First-principles data

- low-density amorphous structure of InGaZnO$_4$ at 5.24 grams per cubic centimetre, O atom (bonded to 2 Ga and 1 Zn at 1.81 to 2.25 Å), no defects, quench #2: LAK on r2SCAN geometries (remark: such values missed their lab check; a learned potential made the glass) oxygen-17 quadrupolar coupling C_Q 5.14 MHz